crystal; symmetry; functional; remark; result
LaRhSi(110); P213, no. 198; RPBE; -; adsorption energy of N by RPBE -1.18 eV
LuCr2Si2; I4/mmm; DFT (r2SCAN); -; volume 16.2 Å³/atom
Rh3Ga4Ge3; R-3m, no. 166; DFT-PBEsol; -; volume 16.1 Å³/atom
OV⁰ in 3C-SiC with cap Ge+Ge and back C at (−2, −2, −2)% strain; -; our DFT code (PBE); -; "zero-phonon line 1.384 eV; Huang-Rhys factor S 1.69; radiative lifetime 25.2 ns"
Zr12P13Se11; Pmm2; r2SCAN+rVV10; -; "density 5.71 g/cm³; energy above competing phases 40 meV/atom; cohesive energy 5.38 eV/atom; states at Fermi level 0.26 per eV per atom"
TlZnCl3; P212121, no. 19; hybrid DFT (HSE06); -; calculated least direct gap 5.36 eV
wolframite indium tantalate; P2/c, no. 13; DFT (r2SCAN); -; formation energy -2.63 eV/atom
h-BN strained by (−1, +2)% with C substituting for B at (0,0), (1,0), (1,1) and for N at (0,-1), (0,0), (1,1), O for N at (2,1) and Be for B at (1,-1); -; our DFT code (PBE); -; "zero-phonon line 2.250 eV; Huang-Rhys factor S 0.858; Stark dipole 4.08 D; triplet above the ground state 2.10 eV"
LaTcSi; P4/nmm, no. 129; DFT (r2SCAN); -; formation energy -0.63 eV/atom
SrCa2Ti2O7; I4/mmm; DFT (r2SCAN); -; calculated least direct gap 2.66 eV
Li4NCl; R-3m; DFT (r2SCAN); -; volume 12.5 Å³/atom
threefold vacancy beside Sr in HfO2 at Δμ(O) = −2 eV; -; VASP (PBEsol, Makov-Payne); Fermi level 2 eV below the conduction edge; formation energy 2.56 eV